{"compound": "Cd11Zn4AlPTe15", "space_group": "Cm, #8", "system": "element: P", "method": "r2SCAN, harmonic", "RMS displacement of P along one axis at 298 K (r2SCAN) [Å]": 0.120}